Relaxed structures from a DFT study of the gas-phase abstraction RhH(PF3)4 + Cl → Rh(PF3)4 + HCl

They can include metastable forms and fragments. Learned potentials proposed many of the starting structures.

The reactants' complex (1 Cl, 12 F, 1 H, 4 P and 1 Rh atoms, doublet), relaxed in ωB97X-D3(BJ):
19
pbc="F F F"
Rh 0.181 -0.137 -0.092
F -2.218 -0.241 2.198
P -1.252 0.717 1.462
F -2.296 1.768 0.97
F -0.677 1.507 2.661
F -1.593 2.014 -1.918
P -0.467 0.935 -1.945
F 0.618 1.747 -2.715
F -0.992 0.074 -3.133
F 2.134 1.697 1.892
P 2.08 0.912 0.558
F 2.628 2.023 -0.393
F 3.368 0.065 0.684
F -1.778 -2.713 0.715
P -0.692 -2.219 -0.275
F -1.418 -2.562 -1.614
F 0.284 -3.418 -0.232
H 1.24 -0.821 -1.05
Cl 0.851 -1.349 2.225
